BaAg2NiF6 (P21/c) by r2SCAN+U => Nv at 300 K 2.7e+20 per cm³, valence-band separation Ev1 − Ev2 within the VBM spin channel 0.00 eV, energy separation between the spin-up and spin-down valence-band maxima 0.03 eV
Li3Ni4FeO8 (P-1) by r2SCAN+U => Nv at 300 K 2.8e+19 per cm³, valence-band separation Ev1 − Ev2 within the VBM spin channel 0.06 eV, energy separation between the spin-up and spin-down valence-band maxima 0.33 eV
Cs₂IrBr₂F₄ (I4/mmm, tetragonal) by r2SCAN+rVV10 => Nv at 300 K 1.2e+20 per cm³, valence-band separation Ev1 − Ev2 within the VBM spin channel 0.00 eV, energy separation between the spin-up and spin-down valence-band maxima 0.19 eV
SrAgPuS₃ (Cmcm, orthorhombic) by DFT-r2SCAN => Nv at 300 K 1.7e+19 per cm³, valence-band separation Ev1 − Ev2 within the VBM spin channel 0.02 eV, energy separation between the spin-up and spin-down valence-band maxima 1.12 eV
GdAtCl₂ (C2/m, monoclinic) by r2SCAN+rVV10 => Nv at 300 K 5.4e+20 per cm³, valence-band separation Ev1 − Ev2 within the VBM spin channel 0.09 eV
CsPdTc₂O₈ (C2/m, monoclinic) by DFT-r2SCAN => Nv at 300 K 3.1e+20 per cm³, valence-band separation Ev1 − Ev2 within the VBM spin channel 1.12 eV, energy separation between the spin-up and spin-down valence-band maxima 0.43 eV
Ba₂UVO₆ (R-3m, rhombohedral) by r2SCAN+U => Nv at 300 K 1.1e+20 per cm³, valence-band separation Ev1 − Ev2 within the VBM spin channel 0.32 eV, energy separation between the spin-up and spin-down valence-band maxima 2.02 eV
CuAu₃F₉ (C222₁, orthorhombic) by DFT-r2SCAN => Nv at 300 K 2.1e+20 per cm³, valence-band separation Ev1 − Ev2 within the VBM spin channel 0.00 eV, energy separation between the spin-up and spin-down valence-band maxima 0.12 eV
K₂NaVF₆ (R-3m, rhombohedral) by r2SCAN+U => Nv at 300 K 1.5e+21 per cm³, valence-band separation Ev1 − Ev2 within the VBM spin channel 0.00 eV
SrNi(CN)4·5H2O (C2/m) by r2SCAN+rVV10 => Nv at 300 K 5.2e+20 per cm³, energy spacing of the two uppermost valence bands 0.70 eV
MnFeF₅ (C2/c, monoclinic) by r2SCAN+U => Nv at 300 K 7.5e+19 per cm³, valence-band separation Ev1 − Ev2 within the VBM spin channel 0.38 eV, energy separation between the spin-up and spin-down valence-band maxima 1.99 eV
MgMn₂(PO₄)₂ (C2, monoclinic) by r2SCAN+U => Nv at 300 K 1.4e+20 per cm³, valence-band separation Ev1 − Ev2 within the VBM spin channel 1.20 eV, energy separation between the spin-up and spin-down valence-band maxima 0.61 eV
Li₄MnV₃(PO₄)₄ (Pm, monoclinic) by r2SCAN+U => Nv at 300 K 1.2e+21 per cm³, valence-band separation Ev1 − Ev2 within the VBM spin channel 0.00 eV, energy separation between the spin-up and spin-down valence-band maxima 0.01 eV
(NH₄)₂CuBr₄·2H₂O (P4₂/mnm, tetragonal) by r2SCAN+rVV10 => Nv at 300 K 2.3e+19 per cm³, valence-band separation Ev1 − Ev2 within the VBM spin channel 0.21 eV, energy separation between the spin-up and spin-down valence-band maxima 0.34 eV
UBr₂F (R3m, rhombohedral) by r2SCAN+rVV10 => Nv at 300 K 1.6e+21 per cm³, valence-band separation Ev1 − Ev2 within the VBM spin channel 0.16 eV
Li₃La₂PuSe₆ (C2/m, monoclinic) by r2SCAN+rVV10 => Nv at 300 K 6.9e+20 per cm³, valence-band separation Ev1 − Ev2 within the VBM spin channel 0.09 eV, energy separation between the spin-up and spin-down valence-band maxima 0.88 eV
CsEuBr₃ (Pnma, orthorhombic) by r2SCAN+rVV10 => Nv at 300 K 1.7e+21 per cm³, valence-band separation Ev1 − Ev2 within the VBM spin channel 0.00 eV
Sr₂DyMoO₆ (P2₁/c, monoclinic) by r2SCAN+U => Nv at 300 K 1.3e+20 per cm³, valence-band separation Ev1 − Ev2 within the VBM spin channel 0.00 eV, energy separation between the spin-up and spin-down valence-band maxima 1.85 eV
Mg₂MnTaO₆ (P1, triclinic) by r2SCAN+U => Nv at 300 K 4.5e+19 per cm³, valence-band separation Ev1 − Ev2 within the VBM spin channel 1.18 eV, energy separation between the spin-up and spin-down valence-band maxima 1.30 eV
K₃MnO₄ (P2₁3, cubic) by r2SCAN+U => Nv at 300 K 4.6e+20 per cm³, valence-band separation Ev1 − Ev2 within the VBM spin channel 0.00 eV, energy separation between the spin-up and spin-down valence-band maxima 1.24 eV
CuRe₂O₈·4H₂O (P-1, triclinic) by r2SCAN+rVV10 => Nv at 300 K 1e+21 per cm³, valence-band separation Ev1 − Ev2 within the VBM spin channel 0.85 eV, energy separation between the spin-up and spin-down valence-band maxima 0.58 eV
LiSr2CoN2 (P42/mnm) by DFT-r2SCAN => Nv at 300 K 5.2e+20 per cm³, valence-band separation Ev1 − Ev2 within the VBM spin channel 0.00 eV, energy separation between the spin-up and spin-down valence-band maxima 0.15 eV
AgPuF6 (P-31c) by DFT-r2SCAN => Nv at 300 K 5.1e+20 per cm³, valence-band separation Ev1 − Ev2 within the VBM spin channel 0.00 eV, energy separation between the spin-up and spin-down valence-band maxima 0.12 eV
BaFeTeO₆ (P312, trigonal) by r2SCAN+U => Nv at 300 K 1.7e+20 per cm³, valence-band separation Ev1 − Ev2 within the VBM spin channel 0.96 eV, energy separation between the spin-up and spin-down valence-band maxima 0.93 eV
CaScPu₂O₈ (Pmmn, orthorhombic) by DFT-r2SCAN => Nv at 300 K 1.2e+21 per cm³, valence-band separation Ev1 − Ev2 within the VBM spin channel 0.00 eV, energy separation between the spin-up and spin-down valence-band maxima 0.92 eV
C4H6Cl2N2OV (P-1) by r2SCAN+rVV10 => Nv at 300 K 7.8e+20 per cm³, valence-band separation Ev1 − Ev2 within the VBM spin channel 0.00 eV, energy separation between the spin-up and spin-down valence-band maxima 1.56 eV
LaNpO₂S (P3m1, trigonal) by DFT-r2SCAN => Nv at 300 K 1.2e+21 per cm³, valence-band separation Ev1 − Ev2 within the VBM spin channel 0.00 eV, energy separation between the spin-up and spin-down valence-band maxima 2.38 eV
Nb₂F₅ (Im-3m, cubic) by DFT-r2SCAN => Nv at 300 K 5.2e+20 per cm³, valence-band separation Ev1 − Ev2 within the VBM spin channel 1.10 eV, energy separation between the spin-up and spin-down valence-band maxima 1.10 eV
Bi₉Si₆O₂₆ (P1, triclinic) by DFT-r2SCAN => Nv at 300 K 3.5e+20 per cm³, valence-band separation Ev1 − Ev2 within the VBM spin channel 0.03 eV, energy separation between the spin-up and spin-down valence-band maxima 0.01 eV
AmGe(PO4)2 (C2/m) by DFT-r2SCAN => Nv at 300 K 2.7e+21 per cm³, valence-band separation Ev1 − Ev2 within the VBM spin channel 0.00 eV
K₄ScPu₃O₈ (R-3m, rhombohedral) by DFT-r2SCAN => Nv at 300 K 6.7e+20 per cm³, valence-band separation Ev1 − Ev2 within the VBM spin channel 0.00 eV
BaYCo₄O₇ (Cc, monoclinic) by r2SCAN+U => Nv at 300 K 2.9e+20 per cm³, valence-band separation Ev1 − Ev2 within the VBM spin channel 0.01 eV, energy separation between the spin-up and spin-down valence-band maxima 0.12 eV